{"formula": "MoPb2", "sg": "P6222", "case": "(0001) surface, 10.1 Å film", "xc": "EAM (force field)", "surface energy γ [J/m²]": -0.20}
{"formula": "tetragonal ZrTiO4(100) surface", "sg": "I-4m2", "case": "thickness t = 5.8 Å", "xc": "SevenNet-l3i5+D3(BJ) (machine-learned potential)", "surface energy γ [J/m²]": 0.94}
{"formula": "trigonal InAlN2(11-20) surface", "sg": "P3m1", "case": "thickness t = 6.6 Å", "xc": "PET-OMAD-S (machine-learned potential)", "surface energy γ [J/m²]": 1.48}
{"formula": "CaGe2", "sg": "P63mc", "case": "(10-10) surface, 10.4 Å film", "xc": "PBEsol", "surface energy γ [J/m²]": 0.99}
{"formula": "trigonal InAl2Sb3(11-20) surface", "sg": "P3m1", "case": "thickness t = 4.5 Å", "xc": "PET-OMat-S (machine-learned potential)", "surface energy γ [J/m²]": 0.38}
{"formula": "cubic Ti2MoAl(110) surface", "sg": "Fm-3m", "case": "thickness t = 6.7 Å", "xc": "PET-OMat-S (machine-learned potential)", "surface energy γ [J/m²]": 2.02}
{"formula": "orthorhombic TaW(100) surface", "sg": "Cmmm", "case": "thickness t = 11.2 Å", "xc": "EAM (force field)", "surface energy γ [J/m²]": 2.65}
{"formula": "monoclinic Li4SiGeO6(010) surface", "sg": "Cm", "case": "thickness t = 4.7 Å", "xc": "rigid-ion Morse (force field)", "surface energy γ [J/m²]": 0.77}
{"formula": "α-Fe(110) surface", "case": "thickness t = 13.8 Å", "xc": "SevenNet-l3i5 (machine-learned potential)", "surface energy γ [J/m²]": 1.53, "experiment": "Fe (Im-3m): mean surface energy 2.1 J/m² (generally measured just below the melting point)"}
{"formula": "orthorhombic LiGaS2(100) surface", "sg": "Pmn2_1", "case": "thickness t = 9.5 Å", "xc": "MACE-MPA-0+D3(BJ) (machine-learned potential)", "surface energy γ [J/m²]": 0.55}
{"formula": "orthorhombic CdHgTe2(110) surface", "sg": "Pmc2_1", "case": "thickness t = 4.0 Å", "xc": "PBEsol", "surface energy γ [J/m²]": 0.18}
{"formula": "monoclinic W2MoSi6(100) surface", "sg": "C2/m", "case": "thickness t = 7.8 Å", "xc": "PBEsol", "surface energy γ [J/m²]": 2.71}